Relaxed structures from a DFT study of interstitial Ti in Al2SbAs (P-4m2)

They can include metastable forms and reference structures, such as a clean host or a free molecule. Learned potentials proposed many of the starting structures, and made any amorphous part.

A periodic cell (Al24As12Sb12Ti, charge +4), relaxed in r2SCAN+rVV10 with forces of up to 0.12 eV/Å left:
49
Lattice="-4.1789 -8.3578 -5.9181 4.1789 -8.3578 5.9181 -8.3578 4.1789 5.9181" pbc="T T T"
As -2.12 -10.439 -2.959
As -6.348 -6.301 -2.933
As -2.133 -6.331 -2.93
Al -6.173 -4.177 -1.702
Al -6.302 -8.38 -1.583
Al -2.112 -12.68 -1.532
Al -2.149 -4.088 -1.512
Al -2.123 -8.398 -1.372
Sb -8.31 -4.178 0.012
Sb -0.012 -4.228 0.003
Sb -4.271 -8.375 0.059
Sb -4.242 -4.222 0.056
Ti -10.464 -4.202 1.542
Al -0.128 -14.57 1.628
Al -4.193 -10.482 1.612
Al -0.033 -10.47 1.619
Al -4.182 -6.304 1.647
Al -0.045 -6.298 1.632
Al -0.139 -2.188 1.64
Al -4.203 -2.097 1.602
Al -8.266 -6.358 1.659
Al -8.282 -2.025 1.683
As -6.264 -10.459 2.983
As -2.117 -10.438 2.961
As -6.241 -6.287 3.031
As -2.104 -6.294 2.986
As -6.241 -2.107 3.026
As -2.158 -2.109 3.006
Al 1.936 -8.379 4.21
Al -6.278 -12.557 4.252
Al -6.241 -8.394 4.342
Al -2.075 -8.37 4.331
Al -2.119 -4.217 4.32
Al -6.274 0 4.335
Al -6.251 -4.199 4.354
Sb -8.341 -8.356 5.908
Sb -4.16 -8.378 5.939
Sb 4.095 -8.383 5.905
Sb -4.172 -4.204 5.935
Sb -0.036 -4.164 5.902
Sb -4.203 -0.023 5.939
Sb -0.003 -8.367 5.954
Sb -8.316 -4.198 5.955
Al -4.16 -6.279 7.519
Al -0.032 -6.247 7.486
Al -4.152 -2.127 7.515
As -6.264 -6.303 8.842
As -6.256 -2.109 8.829
As -2.086 -6.294 8.892

A periodic cell (Al24As12Sb12Ti, charge +2, atomic moments summing to 1.5 μB), relaxed in r2SCAN+rVV10:
49
Lattice="-4.1789 -8.3578 -5.9181 4.1789 -8.3578 5.9181 -8.3578 4.1789 5.9181" pbc="T T T"
As -2.092 -10.484 -2.949
As -6.329 -6.299 -2.904
Al -2.122 -12.576 -1.606
Al -6.26 -8.408 -1.57
Al -2.097 -8.406 -1.609
Al -6.248 -4.177 -1.603
Al -2.101 -4.185 -1.621
Sb -4.178 -12.545 0.03
Sb -0.013 -12.54 0
Sb -8.33 -8.38 0.043
Sb -4.171 -8.372 0.011
Sb -0.012 -8.373 -0.01
Sb -8.346 -4.2 0.012
Sb -4.172 -4.204 -0.005
Sb -0.023 -4.208 -0.006
Sb -0.034 -0.052 -0.006
Al -4.157 -10.455 1.61
Al 0.002 -10.439 1.611
Al -8.376 -6.296 1.627
Al -4.139 -6.281 1.583
Al -0.031 -6.293 1.595
Al -4.116 -2.116 1.581
Al 0.008 -2.144 1.618
Al -0.129 -14.66 1.651
Al -8.2 -2.14 1.724
As -6.244 -6.186 2.923
As -10.443 -2.118 2.912
As -2.082 -10.47 2.962
As 2.075 -10.457 2.968
As -6.261 -10.445 3.023
As -2.095 -6.29 2.986
As 2.06 -6.287 2.958
As -6.152 -2.099 3.026
As -2.066 -2.115 2.974
Al -6.301 -8.23 4.226
Al -6.283 -12.666 4.267
Al -2.081 -8.392 4.309
Al 2.043 -8.358 4.298
Al -2.074 -4.201 4.333
Al -6.237 -4.175 4.39
Al -6.252 -0.02 4.386
Ti -6.265 -10.461 5.938
Sb -4.194 -8.391 5.929
Sb -0.011 -8.384 5.928
Sb -4.136 -4.199 5.964
Al -4.212 -6.287 7.542
Al -0.007 -6.294 7.495
Al -4.203 -2.109 7.559
As -2.089 -6.354 8.86

A periodic cell (Al24As12Sb12Ti, atomic moments summing to 1.7 μB), relaxed in r2SCAN+rVV10:
49
Lattice="-4.1789 -8.3578 -5.9181 4.1789 -8.3578 5.9181 -8.3578 4.1789 5.9181" pbc="T T T"
As -2.096 -10.457 -2.954
As -6.324 -6.279 -2.931
Al -2.117 -12.55 -1.609
Al -6.272 -8.381 -1.588
Al -2.1 -8.37 -1.619
Al -6.249 -4.157 -1.617
Al -2.09 -4.178 -1.637
Sb -4.189 -12.53 0.016
Sb -0.026 -12.514 -0.004
Sb -8.343 -8.363 0.03
Sb -4.179 -8.357 0.001
Sb -0.012 -8.347 -0.015
Sb -8.327 -4.197 -0.002
Sb -4.162 -4.186 -0.02
Sb -0.012 -4.186 -0.017
Sb -0.013 -0.028 -0.011
Al -0.105 -14.631 1.636
Al -4.172 -10.44 1.61
Al 0.008 -10.425 1.596
Al -8.376 -6.271 1.614
Al -4.159 -6.263 1.584
Al -0.018 -6.265 1.587
Al -8.251 -2.089 1.649
Al -4.142 -2.099 1.576
Al 0.008 -2.112 1.601
As -2.082 -10.445 2.945
As 2.071 -6.263 2.95
As -6.257 -6.205 2.939
As -10.454 -2.1 2.915
As -6.258 -10.435 3.005
As 2.079 -10.438 2.961
As -2.092 -6.264 2.965
As -6.199 -2.09 2.985
As -2.077 -2.096 2.959
Al -6.257 -12.636 4.264
Al -2.074 -8.365 4.297
Al -6.267 -8.251 4.27
Al 2.078 -8.338 4.298
Al -2.089 -4.18 4.321
Al -6.253 -0.011 4.35
Al -6.252 -4.163 4.351
Ti -6.262 -10.447 5.921
Sb 0.005 -8.369 5.908
Sb -4.157 -8.331 5.915
Sb -4.16 -4.167 5.944
Al -4.21 -6.258 7.526
Al -0.014 -6.28 7.492
Al -4.183 -2.086 7.551
As -2.094 -6.327 8.855

A periodic cell (Al24As12Sb12Ti, atomic moments summing to 2.2 μB), relaxed in r2SCAN+rVV10:
49
Lattice="-4.1789 -8.3578 -5.9181 4.1789 -8.3578 5.9181 -8.3578 4.1789 5.9181" pbc="T T T"
As -6.34 -6.278 -2.928
Al -2.111 -12.547 -1.612
Al -6.275 -8.377 -1.585
Al -2.096 -8.366 -1.619
Al -6.261 -4.161 -1.612
Al -2.091 -4.179 -1.635
Sb -4.183 -12.533 0.012
Sb -0.025 -12.518 -0.002
Sb -8.344 -8.359 0.032
Sb -4.178 -8.355 -0.001
Sb -8.338 -4.184 0.002
Sb -4.168 -4.183 -0.021
Sb -0.012 -4.185 -0.015
Sb -0.013 -0.029 -0.01
Al -0.115 -14.634 1.648
Al -4.176 -10.442 1.606
Al 0.002 -10.427 1.595
Al -8.364 -6.263 1.61
Al -4.16 -6.259 1.581
Al -0.016 -6.266 1.587
Al -4.133 -2.097 1.578
Al 0.012 -2.109 1.605
Al -8.248 -2.081 1.661
As -2.087 -10.447 2.949
As -6.252 -6.197 2.939
As -10.455 -2.097 2.911
As -6.259 -10.438 3.007
As 2.079 -10.442 2.955
As -10.443 -6.275 2.958
As -2.091 -6.265 2.965
As 2.076 -6.265 2.95
As -6.186 -2.091 2.986
As -2.071 -2.092 2.961
Al -6.26 -12.639 4.255
Al -2.079 -8.365 4.298
Al 2.079 -8.344 4.297
Al -6.267 -8.249 4.261
Al -6.244 -4.159 4.35
Al -2.085 -4.178 4.32
Al -6.252 -0.021 4.35
Ti -6.273 -10.444 5.923
Sb 0.004 -8.37 5.904
Sb -4.163 -8.335 5.913
Sb -8.364 -4.17 5.902
Sb -4.154 -4.172 5.946
Al -4.204 -6.264 7.527
Al -0.025 -6.283 7.491
Al -4.178 -2.088 7.548
As -2.099 -6.339 8.859

A periodic cell (Al24As12Sb12Ti, charge +1, atomic moments summing to 2 μB), relaxed in r2SCAN+rVV10:
49
Lattice="-4.1789 -8.3578 -5.9181 4.1789 -8.3578 5.9181 -8.3578 4.1789 5.9181" pbc="T T T"
As -2.096 -10.478 -2.945
As -6.319 -6.297 -2.912
Al -2.115 -12.571 -1.599
Al -6.27 -8.402 -1.57
Al -2.097 -8.395 -1.602
Al -6.251 -4.177 -1.597
Al -2.094 -4.191 -1.619
Sb -4.183 -12.548 0.025
Sb -0.023 -12.536 0.005
Sb -8.344 -8.381 0.038
Sb -4.176 -8.377 0.014
Sb -0.011 -8.372 -0.001
Sb -8.332 -4.216 0.013
Sb -4.167 -4.202 -0.003
Sb -0.016 -4.204 -0.005
Sb -0.019 -0.048 0.001
Al -0.107 -14.65 1.647
Al -4.165 -10.461 1.616
Al 0.008 -10.447 1.606
Al -8.376 -6.294 1.622
Al -4.157 -6.283 1.592
Al -0.019 -6.286 1.594
Al -4.144 -2.115 1.589
Al 0.004 -2.132 1.612
Al -8.252 -2.109 1.664
As -6.258 -6.232 2.945
As -10.453 -2.118 2.932
As -6.259 -10.459 3.011
As -2.079 -10.466 2.961
As 2.083 -10.458 2.968
As -2.09 -6.286 2.977
As 2.07 -6.286 2.96
As -6.203 -2.112 3.004
As -2.078 -2.115 2.974
Al -6.262 -12.657 4.28
Al -2.072 -8.384 4.31
Al 2.072 -8.361 4.31
Al -6.266 -8.274 4.283
Al -2.085 -4.201 4.334
Al -6.252 -4.191 4.369
Al -6.257 -0.03 4.368
Ti -6.266 -10.467 5.935
Sb -4.156 -8.355 5.928
Sb 0.003 -8.385 5.924
Sb -4.158 -4.188 5.954
Al -4.204 -6.277 7.533
Al -0.007 -6.295 7.5
Al -4.188 -2.106 7.555
As -2.091 -6.344 8.864

A periodic cell (Al24As12Sb12Ti, charge +3, atomic moments summing to 0.8 μB), relaxed in r2SCAN+rVV10:
49
Lattice="-4.1789 -8.3578 -5.9181 4.1789 -8.3578 5.9181 -8.3578 4.1789 5.9181" pbc="T T T"
As -2.087 -10.484 -2.949
As -6.359 -6.304 -2.886
Al -2.126 -12.571 -1.609
Al -6.266 -8.419 -1.568
Al -2.095 -8.419 -1.601
Al -6.252 -4.168 -1.606
Al -2.114 -4.175 -1.617
Sb -4.176 -12.543 0.029
Sb -0.012 -12.541 0.012
Sb -8.331 -8.377 0.043
Sb -4.18 -8.37 0.012
Sb -0.008 -8.368 -0.006
Sb -8.367 -4.193 0.002
Sb -4.185 -4.21 -0.001
Sb -0.031 -4.209 -0.008
Al -4.144 -10.458 1.61
Al 0.012 -10.422 1.626
Al -8.375 -6.296 1.631
Al -4.137 -6.286 1.588
Al -0.034 -6.29 1.603
Al -4.115 -2.119 1.578
Al 0.019 -2.143 1.616
Al -0.156 -14.624 1.691
Al -8.204 -2.13 1.734
As -6.244 -6.193 2.922
As -10.458 -2.12 2.903
As -6.26 -10.457 3.038
As -2.076 -10.468 2.962
As 2.08 -10.444 2.983
As -2.098 -6.291 2.992
As 2.061 -6.277 2.959
As -6.152 -2.114 3.025
As -2.062 -2.109 2.962
Al -6.253 -12.707 4.201
Al -6.304 -8.229 4.237
Al -2.061 -8.393 4.302
Al 2.055 -8.336 4.304
Al -2.063 -4.196 4.322
Al -6.238 -4.186 4.393
Al -6.259 -0.044 4.394
Ti -6.265 -10.47 5.938
Sb -4.192 -8.392 5.923
Sb -0.001 -8.391 5.928
Sb -8.341 4.16 5.905
Sb -4.127 -4.189 5.956
Al -4.23 -6.273 7.536
Al -0.009 -6.295 7.481
Al -4.21 -2.104 7.559
As -2.099 -6.402 8.832

A periodic cell (Al48As24Sb24Ti, atomic moments summing to 1.8 μB), relaxed in r2SCAN+rVV10:
97
Lattice="0 8.3578 11.8363 8.3578 -12.5367 0 8.3578 12.5367 0" pbc="T T T"
Sb 8.339 -8.331 0.006
Sb 4.184 -4.17 0.002
Sb 12.542 -4.177 0.003
Sb 4.209 -0.027 0.003
Sb 8.356 -0.006 0.003
Sb 12.544 -0.004 0
Sb 16.693 -0.024 0.002
Ti 2.091 2.087 0.005
Sb 4.207 4.207 0.009
Sb 8.358 4.189 0.009
Sb 12.538 4.189 0.003
Al 8.247 -10.448 1.641
Al 8.367 -6.243 1.62
Al 4.176 -2.108 1.625
Al 8.364 -2.095 1.599
Al 12.534 -2.091 1.6
Al 4.29 2.088 1.641
Al 8.38 2.088 1.587
Al 12.516 2.089 1.584
Al 4.173 6.293 1.623
Al 8.36 6.279 1.603
Al 12.538 6.279 1.6
Al 8.366 10.425 1.619
As 2.088 2.088 2.918
As 6.27 -6.258 2.962
As 10.447 -6.253 2.974
As 6.278 -2.091 2.962
As 10.448 -2.087 2.966
As 6.326 2.082 3.002
As 10.448 2.092 2.967
As 14.566 2.083 3.001
As 6.269 6.279 2.962
As 10.449 6.268 2.962
As 6.264 10.446 2.959
As 10.448 10.429 2.971
Al 6.279 -4.173 4.323
Al 10.449 -4.168 4.329
Al 2.094 -0.011 4.292
Al 6.285 -0.025 4.341
Al 10.451 0 4.32
Al 14.617 -0.024 4.337
Al 2.092 4.185 4.292
Al 6.274 4.198 4.319
Al 10.448 4.184 4.319
Al 14.625 4.198 4.32
Al 10.449 8.346 4.328
Al 6.268 8.365 4.323
Sb 8.365 -4.167 5.935
Sb 4.173 0.014 5.908
Sb 8.376 -0.012 5.944
Sb 12.525 -0.011 5.943
Sb 0.004 4.169 5.903
Sb 4.176 4.169 5.901
Sb 8.354 4.195 5.921
Sb 12.538 4.19 5.919
Sb 4.174 8.369 5.932
Sb 8.355 8.362 5.919
Sb 12.543 8.359 5.915
Sb 8.367 12.55 5.904
Al 8.349 -6.276 7.496
Al 8.355 -2.094 7.549
Al 4.179 2.092 7.513
Al 8.346 2.1 7.504
Al 12.552 2.099 7.506
Al 4.193 6.26 7.494
Al 8.365 6.28 7.519
Al 12.534 6.277 7.515
Al 4.186 10.443 7.548
Al 8.379 10.455 7.499
Al 12.521 10.452 7.496
Al 8.36 14.626 7.511
As 2.092 6.199 8.844
As 6.247 -2.087 8.867
As 10.449 -2.091 8.938
As 6.267 2.094 8.879
As 10.447 2.162 8.853
As 6.269 6.265 8.873
As 10.449 6.29 8.883
As 14.626 6.263 8.872
As 6.293 10.45 8.866
As 10.45 10.451 8.884
As 6.272 14.629 8.879
As 10.447 14.615 8.874
Al 6.254 -0.006 10.213
Al 10.453 0.115 10.189
Al 2.093 4.144 10.246
Al 6.269 4.181 10.233
Al 10.452 4.22 10.249
Al 14.628 4.18 10.234
Al 2.095 8.238 10.191
Al 6.292 8.364 10.207
Al 10.451 8.367 10.237
Al 14.612 8.362 10.205
Al 6.292 12.531 10.214
Al 10.447 12.536 10.233
Sb 8.354 4.178 11.834
Sb 8.354 16.718 11.835

A periodic cell (Al48As24Sb24Ti, charge +2, atomic moments summing to 1.5 μB), relaxed in r2SCAN+rVV10:
97
Lattice="0 8.3578 11.8363 8.3578 -12.5367 0 8.3578 12.5367 0" pbc="T T T"
Sb 8.35 -8.349 -0.001
Sb 4.181 -4.156 0
Sb 4.181 -0.002 0
Sb 16.707 -0.001 -0.001
Ti 2.09 2.095 0.001
Sb 4.178 4.181 0.002
Sb 8.347 4.198 0
Sb 12.541 4.198 0.002
Al 8.362 -6.25 1.63
Al 4.171 -2.098 1.632
Al 8.358 -2.101 1.593
Al 12.533 -2.101 1.593
Al 8.388 2.092 1.573
Al 12.508 2.09 1.573
Al 4.168 6.284 1.629
Al 8.356 6.289 1.597
Al 12.534 6.29 1.598
Al 8.36 10.437 1.629
Al 8.235 -10.447 1.691
Al 4.305 2.086 1.701
As 2.091 2.093 2.924
As 6.265 -6.259 2.961
As 10.443 -6.254 2.973
As 6.273 -2.083 2.959
As 10.445 -2.084 2.953
As 6.348 2.088 3.015
As 10.447 2.091 2.96
As 14.549 2.089 3.01
As 6.266 6.276 2.96
As 10.444 6.269 2.955
As 10.443 10.441 2.97
As 6.26 10.452 2.959
Al 6.267 -4.169 4.326
Al 10.443 -4.156 4.329
Al 2.088 -0.017 4.316
Al 10.446 -0.001 4.315
Al 2.087 4.202 4.317
Al 6.275 4.211 4.34
Al 10.445 4.184 4.316
Al 14.617 4.209 4.337
Al 10.442 8.343 4.329
Al 6.262 8.366 4.326
Al 6.277 -0.029 4.355
Al 14.614 -0.027 4.351
Sb 8.358 -4.17 5.922
Sb 4.17 0.017 5.913
Sb 8.375 -0.005 5.931
Sb 12.518 -0.005 5.93
Sb 4.176 4.166 5.907
Sb 8.363 4.199 5.917
Sb 12.53 4.196 5.914
Sb 4.171 8.371 5.922
Sb 8.351 8.358 5.913
Sb 12.535 8.357 5.91
Sb 8.362 12.552 5.911
Sb 8.358 16.704 5.908
Al 8.333 -6.272 7.488
Al 8.334 -2.09 7.524
Al 4.173 2.093 7.519
Al 8.33 2.103 7.49
Al 12.562 2.103 7.489
Al 4.201 6.265 7.486
Al 8.361 6.28 7.518
Al 12.529 6.278 7.514
Al 4.198 10.449 7.525
Al 8.38 10.453 7.495
Al 12.512 10.452 7.493
Al 8.36 14.628 7.517
As 10.446 2.173 8.826
As 2.089 6.195 8.825
As 6.247 -2.084 8.861
As 10.444 -2.086 8.915
As 6.265 2.096 8.876
As 6.265 6.267 8.873
As 10.446 6.285 8.878
As 14.622 6.266 8.872
As 6.284 10.452 8.86
As 10.446 10.455 8.881
As 6.267 14.632 8.876
As 10.444 14.623 8.876
Al 10.44 0.128 10.137
Al 2.083 8.238 10.145
Al 6.245 -0.003 10.208
Al 6.263 4.183 10.24
Al 14.622 4.182 10.239
Al 6.283 8.368 10.204
Al 10.444 8.367 10.235
Al 14.606 8.367 10.202
Al 6.282 12.532 10.208
Al 10.444 12.542 10.238
Al 2.087 4.149 10.259
Al 10.445 4.221 10.258
Sb 8.35 4.162 11.832
Sb 12.539 4.163 11.833
Sb 8.347 8.348 11.833
Sb 12.543 8.346 11.831
Sb 8.349 16.736 11.833

A periodic cell (Al48As24Sb24Ti, charge +1, atomic moments summing to 2 μB), relaxed in r2SCAN+rVV10:
97
Lattice="0 8.3578 11.8363 8.3578 -12.5367 0 8.3578 12.5367 0" pbc="T T T"
Sb 8.334 -8.341 0
Sb 4.18 -4.173 0.007
Sb 8.354 -4.179 0.002
Sb 12.538 -4.18 0.005
Sb 4.201 -0.018 -0.001
Ti 2.089 2.089 0.004
Sb 4.201 4.197 0
Sb 8.359 4.184 -0.001
Sb 12.539 4.186 -0.001
Sb 8.354 8.362 0.002
Al 8.241 -10.45 1.641
Al 8.364 -6.254 1.614
Al 4.177 -2.099 1.62
Al 8.356 -2.087 1.595
Al 12.538 -2.086 1.596
Al 4.295 2.089 1.644
Al 8.381 2.089 1.584
Al 12.513 2.092 1.583
Al 4.173 6.281 1.616
Al 8.354 6.272 1.597
Al 12.539 6.272 1.599
Al 8.361 10.436 1.616
As 2.088 2.09 2.909
As 6.271 -6.259 2.961
As 10.446 -6.252 2.967
As 6.272 -2.095 2.965
As 10.447 -2.089 2.954
As 6.33 2.087 3.003
As 10.447 2.084 2.966
As 14.565 2.087 3.001
As 6.265 6.279 2.963
As 10.445 6.269 2.952
As 6.266 10.444 2.963
As 10.447 10.44 2.963
Al 6.269 -4.176 4.334
Al 10.447 -4.163 4.334
Al 2.09 -0.004 4.299
Al 6.276 -0.024 4.345
Al 10.446 -0.007 4.323
Al 14.618 -0.023 4.343
Al 2.089 4.187 4.297
Al 6.274 4.202 4.333
Al 10.447 4.182 4.314
Al 14.618 4.202 4.331
Al 10.446 8.348 4.325
Al 6.265 8.363 4.334
Sb 8.36 -4.167 5.931
Sb 4.169 0.004 5.91
Sb 8.368 -0.008 5.933
Sb 12.527 -0.011 5.932
Sb 0.006 4.175 5.899
Sb 4.172 4.175 5.903
Sb 8.367 4.185 5.916
Sb 12.529 4.182 5.915
Sb 4.176 8.369 5.931
Sb 8.36 8.36 5.92
Sb 12.533 8.359 5.919
Sb 8.369 12.543 5.909
Al 8.339 -6.275 7.495
Al 8.355 -2.087 7.542
Al 4.171 2.092 7.508
Al 8.337 2.096 7.503
Al 12.559 2.093 7.502
Al 4.196 6.263 7.497
Al 8.361 6.27 7.515
Al 12.533 6.269 7.513
Al 4.184 10.448 7.542
Al 8.369 10.453 7.505
Al 12.526 10.451 7.507
Al 8.364 14.631 7.507
As 10.448 2.151 8.84
As 2.087 6.208 8.839
As 6.259 -2.085 8.872
As 10.448 -2.09 8.932
As 6.257 2.095 8.874
As 6.271 6.265 8.875
As 10.447 6.282 8.875
As 14.622 6.264 8.874
As 6.28 10.451 8.874
As 10.446 10.453 8.877
As 6.278 14.63 8.875
As 10.446 14.618 8.875
Al 6.25 -0.001 10.22
Al 10.447 0.116 10.199
Al 6.264 4.18 10.242
Al 14.625 4.179 10.242
Al 2.091 8.242 10.198
Al 6.285 8.363 10.219
Al 10.449 8.366 10.236
Al 14.608 8.363 10.216
Al 6.286 12.535 10.222
Al 10.449 12.536 10.241
Al 2.089 4.151 10.253
Al 10.446 4.211 10.252
Sb 16.694 8.338 11.832
Sb 8.361 8.357 11.83
Sb 12.537 8.359 11.832

A periodic cell (Al24As12Sb12Ti, charge +3, net moment 1 μB), relaxed in HSE06:
49
Lattice="-4.1789 -8.3578 -5.9181 4.1789 -8.3578 5.9181 -8.3578 4.1789 5.9181" pbc="T T T"
As -2.088 -10.486 -2.943
As -6.374 -6.303 -2.873
Al -2.116 -12.578 -1.607
Al -6.263 -8.425 -1.561
Al -2.096 -8.415 -1.604
Al -6.256 -4.16 -1.603
Al -2.113 -4.174 -1.619
Sb 0.004 -12.557 0.012
Sb -4.171 -12.537 0.027
Sb -8.332 -8.377 0.048
Sb -4.172 -8.375 0.012
Sb -0.014 -8.371 -0.004
Sb -12.505 -4.179 -0.004
Sb -8.377 -4.183 0.004
Sb -4.184 -4.216 -0.004
Sb -0.036 -4.2 -0.004
Al -4.146 -10.456 1.612
Al 0.019 -10.431 1.62
Al -8.384 -6.292 1.628
Al -4.135 -6.291 1.585
Al -0.035 -6.289 1.598
Al -4.112 -2.123 1.569
Al 0.021 -2.134 1.618
Al -0.172 -14.621 1.706
Al -8.191 -2.131 1.739
As -6.249 -6.182 2.911
As -10.457 -2.117 2.891
As -6.261 -10.459 3.049
As -2.074 -10.466 2.955
As 2.083 -10.441 2.985
As -2.096 -6.292 2.992
As 2.061 -6.279 2.955
As -6.141 -2.112 3.03
As -2.063 -2.112 2.961
Al -6.251 -12.719 4.196
Al -6.303 -8.217 4.225
Al -2.069 -8.395 4.303
Al 2.065 -8.333 4.308
Al -2.064 -4.197 4.326
Al -6.244 -4.185 4.398
Al -6.26 -0.043 4.402
Ti -6.263 -10.473 5.936
Sb -4.208 -8.409 5.923
Sb 0 -8.388 5.925
Sb -4.13 -4.191 5.957
Al -4.236 -6.278 7.528
Al -0.012 -6.29 7.473
Al -4.209 -2.107 7.56
As -2.105 -6.411 8.823

A periodic cell (Al24As12Sb12Ti, charge +2, net moment 2 μB), relaxed in HSE06:
49
Lattice="-4.1789 -8.3578 -5.9181 4.1789 -8.3578 5.9181 -8.3578 4.1789 5.9181" pbc="T T T"
As -2.093 -10.484 -2.946
As -6.336 -6.294 -2.893
Al -2.114 -12.579 -1.606
Al -6.262 -8.409 -1.565
Al -2.095 -8.404 -1.608
Al -6.259 -4.167 -1.6
Al -2.103 -4.187 -1.622
Sb -4.173 -12.543 0.022
Sb -0.004 -12.546 -0.001
Sb -4.168 -8.379 0.013
Sb -0.014 -8.376 -0.004
Sb -8.358 -4.188 0.014
Sb -4.176 -4.206 -0.007
Sb -0.026 -4.207 -0.005
Sb -0.016 -0.041 0
Sb -8.33 -8.381 0.051
Al -4.16 -10.461 1.612
Al 0.008 -10.446 1.608
Al -8.383 -6.287 1.62
Al -4.139 -6.285 1.582
Al -0.03 -6.293 1.593
Al -4.118 -2.116 1.577
Al 0.01 -2.14 1.617
Al -0.137 -14.654 1.659
Al -8.192 -2.137 1.733
As -6.251 -6.184 2.913
As -10.443 -2.119 2.907
As -2.081 -10.465 2.957
As 2.079 -10.454 2.971
As -6.263 -10.446 3.027
As -2.093 -6.293 2.986
As 2.062 -6.287 2.955
As -6.145 -2.099 3.036
As -2.068 -2.116 2.973
Al -6.296 -8.223 4.224
Al -6.279 -12.676 4.254
Al -2.089 -8.393 4.313
Al 2.056 -8.354 4.303
Al -2.074 -4.202 4.333
Al -6.243 -4.181 4.392
Al -6.251 -0.018 4.393
Ti -6.262 -10.46 5.935
Sb -4.2 -8.404 5.933
Sb -0.01 -8.381 5.925
Sb -4.14 -4.197 5.961
Al -4.216 -6.29 7.53
Al -0.005 -6.289 7.49
Al -4.2 -2.112 7.558
As -2.094 -6.364 8.847

A periodic cell (Al24As12Sb12Ti, charge +1, net moment 3 μB), relaxed in HSE06:
49
Lattice="-4.1789 -8.3578 -5.9181 4.1789 -8.3578 5.9181 -8.3578 4.1789 5.9181" pbc="T T T"
As -2.097 -10.478 -2.945
As -6.322 -6.294 -2.905
Al -2.108 -12.572 -1.597
Al -6.265 -8.403 -1.569
Al -2.099 -8.391 -1.607
Al -6.255 -4.171 -1.595
Al -2.092 -4.193 -1.618
Sb -4.18 -12.544 0.021
Sb -0.015 -12.546 0.008
Sb -8.34 -8.384 0.041
Sb -4.171 -8.382 0.016
Sb -0.017 -8.374 0
Sb -8.341 -4.205 0.012
Sb -4.167 -4.207 -0.003
Sb -0.016 -4.199 0.003
Sb -0.008 -0.037 0
Al -0.111 -14.651 1.65
Al -4.17 -10.462 1.62
Al 0.008 -10.453 1.603
Al -8.38 -6.289 1.617
Al -4.155 -6.287 1.591
Al -0.016 -6.288 1.593
Al -4.145 -2.117 1.586
Al 0.004 -2.121 1.611
Al -8.248 -2.109 1.665
As -6.261 -6.23 2.937
As -10.453 -2.115 2.927
As -6.262 -10.459 3.017
As -2.08 -10.463 2.959
As 2.082 -10.458 2.97
As -2.087 -6.288 2.976
As 2.072 -6.286 2.961
As -6.199 -2.111 3.008
As -2.079 -2.116 2.972
Al -6.261 -12.661 4.277
Al -2.079 -8.385 4.314
Al 2.078 -8.36 4.312
Al -6.265 -8.269 4.284
Al -2.085 -4.201 4.335
Al -6.257 -4.193 4.369
Al -6.257 -0.028 4.371
Ti -6.265 -10.467 5.935
Sb -4.163 -8.366 5.931
Sb 0.003 -8.383 5.923
Sb -4.16 -4.19 5.951
Al -4.207 -6.281 7.529
Al -0.004 -6.29 7.497
Al -4.186 -2.11 7.556
As -2.092 -6.349 8.857

A periodic cell (Al24As12Sb12Ti, net moment 2 μB), relaxed in HSE06:
49
Lattice="-4.1789 -8.3578 -5.9181 4.1789 -8.3578 5.9181 -8.3578 4.1789 5.9181" pbc="T T T"
As -2.099 -10.458 -2.953
As -6.323 -6.275 -2.923
Al -2.108 -12.553 -1.608
Al -6.268 -8.383 -1.587
Al -2.098 -8.367 -1.624
Al -6.257 -4.151 -1.614
Al -2.087 -4.177 -1.638
Sb -4.186 -12.526 0.009
Sb -0.015 -12.526 -0.003
Sb -8.34 -8.362 0.032
Sb -4.173 -8.361 0.002
Sb -0.015 -8.351 -0.012
Sb -8.336 -4.188 0
Sb -4.165 -4.19 -0.02
Sb -0.011 -4.181 -0.012
Al -0.108 -14.632 1.638
Al -4.177 -10.442 1.612
Al 0.008 -10.432 1.592
Al -8.381 -6.267 1.61
Al -4.156 -6.266 1.584
Al -0.016 -6.266 1.584
Al -4.143 -2.098 1.571
Al 0.008 -2.102 1.598
Al -8.247 -2.09 1.651
As -2.084 -10.442 2.942
As 2.072 -6.265 2.95
As -6.26 -6.207 2.928
As -10.453 -2.096 2.912
As -6.261 -10.436 3.009
As 2.079 -10.437 2.959
As -2.087 -6.268 2.966
As -6.194 -2.091 2.989
As -2.078 -2.098 2.957
Al -6.257 -12.639 4.263
Al -2.082 -8.367 4.301
Al 2.08 -8.339 4.3
Al -6.265 -8.248 4.271
Al -2.091 -4.18 4.322
Al -6.257 -4.169 4.351
Al -6.252 -0.009 4.352
Ti -6.261 -10.448 5.922
Sb 0.002 -8.36 5.909
Sb -4.165 -8.342 5.92
Sb -4.166 -4.167 5.945
Sb -8.364 4.161 5.905
Al -4.21 -6.261 7.522
Al -0.009 -6.272 7.491
Al -4.182 -2.087 7.553
As -2.095 -6.33 8.849

A periodic cell (Al24As12Sb12Ti, charge +4), relaxed in HSE06:
49
Lattice="-4.1789 -8.3578 -5.9181 4.1789 -8.3578 5.9181 -8.3578 4.1789 5.9181" pbc="T T T"
As -2.12 -10.423 -2.961
As -6.347 -6.3 -2.93
As -2.127 -6.339 -2.947
Al -6.169 -4.179 -1.694
Al -6.306 -8.382 -1.574
Al -2.114 -12.686 -1.518
Al -2.143 -4.08 -1.505
Al -2.122 -8.39 -1.363
Sb -8.322 -4.184 0.02
Sb -0.01 -4.23 -0.003
Sb -4.271 -8.382 0.061
Sb -4.236 -4.219 0.051
Ti -10.464 -4.2 1.535
Al -0.137 -14.555 1.619
Al -4.19 -10.484 1.61
Al -0.034 -10.466 1.614
Al -4.18 -6.303 1.64
Al -0.047 -6.294 1.628
Al -0.147 -2.2 1.631
Al -4.202 -2.098 1.599
Al -8.258 -6.372 1.653
Al -8.269 -2.012 1.663
As -6.266 -10.456 2.979
As -2.114 -10.443 2.967
As -6.239 -6.285 3.03
As -2.105 -6.295 2.986
As -6.243 -2.109 3.025
As -2.155 -2.11 3.007
Al -6.277 -12.556 4.237
Al 1.935 -8.379 4.216
Al -6.241 -8.392 4.345
Al -2.078 -8.371 4.336
Al -2.12 -4.219 4.329
Al -6.271 -0.001 4.339
Al -6.248 -4.197 4.362
Sb -4.163 -8.369 5.937
Sb -0.004 -8.373 5.949
Sb 4.11 -8.381 5.914
Sb -8.342 -8.349 5.905
Sb -4.173 -4.2 5.941
Sb -0.037 -4.171 5.909
Sb -4.204 -0.027 5.941
Sb -8.315 -4.197 5.96
Al -4.166 -6.275 7.514
Al -0.032 -6.258 7.483
Al -4.159 -2.126 7.513
As -6.269 -6.301 8.847
As -6.261 -2.11 8.837
As -2.091 -6.296 8.889
